(-111)-oriented monoclinic HfO2 after surface hydroxylation (2.3 × 10¹⁴ terminal and 2.3 × 10¹⁴ bridging OH groups/cm²), C atom (bonded to 2 H and 2 C; one of 2 alike) of intact adsorbed butanal, coverage 0.76 × 10¹⁴ cm⁻²; PBEsol ΔSCF on r2SCAN+rVV10 geometries (remark: its lab check passed, but had no case like this; a bond of the surface opens); C 1s core-electron binding energy (CEBE) from the adsorbate-free substrate's vacuum level on a scale anchored to one measured line 289.73 eV
extra F atom at the dangling bond of a Si atom bound to three C atoms near the interface in model 2 of SiO2 on the (0001) and (000-1) faces of 4H-SiC, in the 4H-SiC, 0.8 Å away from interface 1 with SiO2, Si face (0001); HISS (remark: one site in one model; the site was built around H, so may be tight; a lower structure may be missing; not checked against measurements); reaction energy of defect passivation against molecular F2, with the Fermi level half the band gap above the 4H-SiC valence band edge (positive if endothermic, negative if exothermic) -5.28 eV; passivation reaction energy (negative if exothermic) from HF, releasing 1/2 H2 (Fermi level at mid-gap of 4H-SiC) -2.24 eV
diamond cubic Si, Te substitutional (Te_Si), charge +1, spin 1/2, about Td symmetry, nucleus: Si with 4 Si at 2.35 to 2.36 Å, 3.64 Å from the atom with the most spin, mean of 12 alike; HSE06 hybrid DFT (remark: probably depends on the cell's size; sensitive to the k-mesh); net spin within the atom's Voronoi cell 0.008 electrons; net s-electron spin within the atom's projector augmented-wave sphere 0.001 electrons; Nd↑ − Nd↓ in the atom's PAW sphere 0.001 electrons
an isolated pair of neutral Al and Cs atoms, lowest electronic state found, spin-unrestricted; scalar-relativistic ωB97M-V (remark: unlike r2SCAN's); number of excess majority-spin electrons at a distance of 0.8 Å 2; number of excess majority-spin electrons at a distance of 0.9 Å 2; number of excess majority-spin electrons at a distance of 1 Å 2
interstitial F in amorphous In-Zn-O with an In/Zn atomic ratio of 1/1, site occupied as fluoride at defect charge -1, F bound 2.15 Å from In and 2.22 Å from Zn, electron chemical potential at the CBM, ½F2 reference state; HSE06 hybrid DFT (remark: a learned potential made the glass; not checked against measurements; one site in one model); defect formation energy E^f[X^q] for q = -1 -2.82 eV
Co at the coincidence interface of Ru(0001) with two sheets of graphene, one solute atom per 0.82 nm², matched at 13:16 surface cells, rotated by 13.9°, graphene strained by -1% and -1%; rev-vdW-DF2 (remark: the same calculation in r2SCAN missed its lab check; an idealized interface, with no sites tried inside the graphene); solute-induced change in the work of separation per solute atom in the Rice-Wang model, solute on the Ru side after fracture (negative = embrittling) 0.12 eV
isolated system of one neutral manganese atom and one neutral copper atom, lowest state identified, negative values mean the copper end is negative; scalar-relativistic r2SCAN; dipole moment at a separation of 0.6 Å -2.14 D; dipole moment at a separation of 0.7 Å -2.84 D; dipole moment at a separation of 0.8 Å -3.29 D; dipole moment at a separation of 0.9 Å -3.63 D; dipole moment at a separation of 1 Å -3.57 D; dipole moment at a separation of 1.1 Å -3.25 D
Ge(100)-(2×1) surface with every surface dimer terminated by one Cl per atom, etch step (*Ge)2(*GeCl)GeCl + HCl(g) → (*Ge)2GeCl2 + *GeHCl (HCl breaking the Ge-Ge dimer bond), 1.28 nm² slab cell; transition-state theory on r2SCAN+rVV10 (remark: this method missed its lab check on barriers); log10 of the reaction rate per free site (s⁻¹) from the gas at 1 Torr and 25 °C -19.3; log10 of the reaction rate per free site (s⁻¹) from the gas at 1 Torr and 250 °C -9.7; log10 of the reaction rate per free site (s⁻¹) from the gas at 1 Torr and 600 °C -4.5; log10(k/s⁻¹) from the adsorbed state at 25 °C -12.7
gas-phase reaction Hf(NEtMe)4 → Hf(NHMe)(NEtMe)3 + C2H4; ωB97M-V//PBE0-D3(BJ) (remark: not checked against measurements); single-step barrier height in enthalpy at 298 K 273.7 kJ/mol; one-step activation free energy at 298 K and 1 bar 278 kJ/mol; one-step activation free energy at 500 K and 1 bar 279 kJ/mol; one-step activation free energy at 700 K and 1 bar 281 kJ/mol
a-InGaZnO (In:Ga:Zn = 1:1:4), O atom (bonded to 1 Ga and 2 Zn; 3.30 Å from the defect) at an O vacancy (charge 0; the missing O was bonded to 2 In and 2 Zn; nearest metals In at 1.8 Å, In at 2.2 Å, Zn at 2.4 Å, Zn at 3.0 Å and Zn at 3.4 Å); LAK on r2SCAN geometries (remark: such values missed their lab check; a learned potential made the glass; it may ionize in a larger cell); NQCC C_Q for ¹⁷O 2.63 MHz
amorphous SiO2 with 4.1 OH per nm², band of the umbrella of CH3 bonded to N (3 modes per cell) at the reacting site after the step O-H* + Hf(NEtMe)4 → O-Hf(NEtMe)3* + HNEtMe, 1.5 nm² cell; r2SCAN+rVV10 (remark: such values missed their lab check in r2SCAN+rVV10; one small patch, and a learned potential made the glass; the product may have lower forms); min. harmonic freq. in the band 1432 1/cm; highest harmonic frequency in the band 1444 1/cm
second transition state in the aqueous cleavage of the Si-Si bond of SiH2(OH)-SiH2OH (a cluster model of silicon) by HF2⁻, 3 further explicit waters, etchant at 1 mol/L, associative path; at this point: Si-Si breaks; B3LYP-D4/C-PCM; silicon–silicon separation along the bond to the leaving group 3.047 Å; imaginary frequency magnitude 114 1/cm
fluorosilicate glass (SiOF) with 7% F (modelled as Si36F8O68), one Xe atom, at one cell's lowest site, centred 3.01 Å from the nearest atom of the undisturbed glass, closest contact Xe to F 3.14 Å, at rest; r2SCAN+rVV10 (remark: the glass is a bond-switching model); highest harmonic frequency from the guest-only partial Hessian 70 1/cm; 2nd highest harmonic frequency of the guest (host atoms fixed) 60 1/cm; 3rd highest harmonic vibrational wavenumber of the guest in the rigid glass 30 1/cm
interstitial F in amorphous InGaZnO4 of low density (4.75 g/cm³), mean over sites, Fermi level at the conduction band minimum, against ½F2; HISS (remark: a learned potential made the glass; not checked against measurements); defect formation energy E^f[X^q] for q = -1 -3.95 eV
reaction SiOFBr(g) + e⁻ → SiOBr(g) + F⁻(g); PBE0-D3(BJ)//ωB97X-D3(BJ) (remark: not checked against measurements); 0 K thermochemical threshold energy 2.62 eV
gaseous P(NH2)2, name: diamidophosphorus; r2SCAN-D4//ωB97X-D3(BJ) (remark: not checked against measurements); IE_v 6.83 eV; adiabatic ionization energy (AIE) 6.12 eV; adiabatic electron affinity (AEA) 0.17 eV; anion VDE 0.59 eV
Ir(111)-(2×2) with 0.25 ML of O in fcc sites, C atom (bonded to 3 H and C) of intact adsorbed EtSH, coverage 0.98 × 10¹⁴ cm⁻²; RPBE ΔSCF on r2SCAN+rVV10 geometries (remark: not checked against measurements; the hole is probably overscreened in this small cell); core-level C 1s binding-energy shift (relative to C bonded to 3 H and C in gaseous EtSH, after adding the adsorbate-free surface's work function) -0.06 eV
TaN in P-6m2, Ni migration by the vacancy mechanism, on N's site, paired with a vacancy of N; optB86b-vdW on r2SCAN geometries (remark: not checked against measurements; activation energies built on it missed their lab check); in-plane migration barrier, (001) plane 2.94 eV; upper bound on the barrier to 3D long-range migration, Em 5.65 eV; energy of the highest solute–vacancy exchange transition state above the lowest-energy solute–vacancy pair 0.46 eV
N occupying the oxygen site in amorphous 1:3:2 In-Ga-Zn oxide, parent site O, CN = 3: Ga (1.84 Å), Zn (1.88 Å), In (2.22 Å); HISS (remark: a learned potential made the glass; not checked against measurements, and a related check on crystals missed; a single hole may be bound too weakly; one site in one model); effective two-electron correlation energy (U_eff) 0.55 eV
Ru(0001) at full monolayer H* coverage on fcc sites, reaction HfCp(NMe2)3 → C11H22HfN3* + H* (by C-H scission; HfCp(NMe2)3 = (cyclopentadienyl)tris(dimethylamido)hafnium), in-plane cell area 1.01 nm²; RPBE//r2SCAN+rVV10 (remark: r2SCAN+rVV10 missed its lab check on barriers); transition-state energy referenced to the reactants at infinite separation 2.03 eV
fluorinated bixbyite In2O3(111), with 3.4 bridging F per nm², surface In atom (bonded to 5 O and F; 1.3 Å below the surface's top heavy atom; one of 3 alike); PBEsol ΔSCF on r2SCAN+rVV10 geometries (remark: its lab check passed, but had no case like this; its calibration, in a metal, may not carry over); In 3d5/2 binding energy (referenced to the vacuum level, calibrated to one measured line) 449.99 eV
gaseous B(CF3), name: (trifluoromethyl)boron; binary-encounter-Bethe (BEB) theory on Hartree-Fock orbitals with an ωB97M-V threshold (remark: not checked against measurements); total electron impact ionisation cross-section at 100 eV 5.94 Å²; total electron impact ionisation cross-section at 200 eV 5.35 Å²; total electron impact ionisation cross-section at 500 eV 3.50 Å²; total electron impact ionisation cross-section at 1000 eV 2.23 Å²
beta-Ga2O3, interstitial N (N_i), charge 0, spin 1/2, about C1 symmetry, nucleus: Ga with 6 O at 1.90 to 2.07 Å, 2.72 Å from the atom with the most spin; PBEsol on HSE06 geometries; e²qQ/h for ⁶⁹Ga -12.4 MHz; net spin within the atom's Voronoi cell 0.014 electrons
reaction of adsorbed Ir(CH2CHCH2)(CO)3 with adsorbed H to give adsorbed Ir(CO)3 and CH3CHCH2 on silicon-terminated IrSi(011) (lattice constants b < a < c); rev-vdW-DF2 (remark: this method missed its lab check; a much lower path may exist; DFT didn't follow the whole path); Ea relative to separately adsorbed reactants 1.71 eV
the reaction Ir(EtCp)(cod)(g) + Al(CH3)3(g) → IrAl(s) + 18/7 cyclo[C(CCH2)CHCHCHCH](g) + 51/7 H2(g), cod: 1,5-cyclooctadiene; ωB97M(2) with measured sublimation enthalpies and rev-vdW-DF2's formation energy of the solid (remark: the same calculation in ωB97M-V missed its lab check); reaction enthalpy at 298 K 7.89 eV
gas-phase dissociative ionization e⁻ + MoCpBr → MoBr + Cp⁺ + 2 e⁻; ωB97M-V//ωB97X-D3(BJ) (remark: not checked against measurements); 0 K thermochemical threshold energy 12.10 eV
bromine transfer from adsorbed SiHBr3 to the Si-terminated (10-11) surface of hexagonal MoSi2 to form adsorbed SiHBr2; harmonic transition-state theory on RPBE//rev-vdW-DF2 (remark: the saddle is mainly another motion than the bond's breaking; further bonds break past the saddle); common logarithm of the reaction probability per molecule striking the surface from the gas at 300 °C -12.0
polar orthorhombic (Pca21) HfO2 with Lu on 12.5% of the cation sites and Ta on 12.5% of the cation sites, fully relaxed, one Hf24Lu4Ta4O64 special quasirandom structure (SQS), single-domain, x_1 along the long axis and x_3 along P, with P referenced to fluorite; r2SCAN meta-GGA (remark: not checked against measurements); C44 92 GPa; C55 86 GPa; C66 130 GPa
tetragonal Hf0.5Zr0.5O2 (P42/nmc), epitaxial constraint: polar phase (101), biaxial strain 0%, orientation of lowest energy for this phase, 1 SQS, Hf16Zr16O64; r2SCAN+rVV10; volume/cation 33.22 Å^3; half the trace of the in-plane stress tensor (tensile positive) -0.7 GPa
C in Fd-3m, interstitial F, neutral, 1 unpaired electron, 1e20 defects/cm³; HSE06 (partly with r2SCAN force constants) + T-matrix and Boltzmann transport (remark: the same calculation in r2SCAN missed its lab check; leaves out scattering by the defect's spin or reorientation; from a small supercell, whose images affect the defect strongly; rough, as an atom is too loosely held to be harmonic); phonon thermal conductivity kph at 300 K for a Casimir length of 20 nm 68.9 W m⁻¹ K⁻¹; phonon thermal conductivity kph at 300 K for a Casimir length of 100 nm 219 W m⁻¹ K⁻¹; phonon thermal conductivity kph at 300 K for a Casimir length of 1000 nm 560 W m⁻¹ K⁻¹
amorphous phase of MgAl2O4, reaction Al-O + H2O → Al-OH + H-O of one molecule with one Al-O bond, at one 1.91 Å bond picked as typical, with the attacked Al bonded to 6 O, and the leaving O to 3 Al and 1 Mg at angles of 91°, 95° and 166° to the bond, in the product; r2SCAN+rVV10 (remark: a learned potential made the glass; other bonds change too); separation between the Al under attack and the departing O 3.20 Å; Al–O_mol distance at the attacked Al 1.92 Å; distance of the transferred hydrogen atom from the molecule's oxygen atom 2.87 Å; distance of the transferred hydrogen atom from the leaving oxygen atom 0.97 Å
gas-phase dissociative ionization e⁻ + Zr(NH2)(NMe2) → Zr(NH2) + NMe2⁺ + 2 e⁻; r2SCAN-D4//ωB97X-D3(BJ) (remark: not checked against measurements; a ground state's spin is unsure; the ion is taken intact, though it has a lower isomer); 0 K thermochemical threshold energy 12.39 eV